DFT results

| Compound | Space group | Method | Crystallographic density D_x [g/cm³] | Decomposition energy (negative if stable) [meV/atom] | Atomization energy per atom [eV/atom] |
|---|---|---|---|---|---|
| CaZn2N2 | P-3m1, No. 164 | r²SCAN | 5.39 | -95 | 3.47 |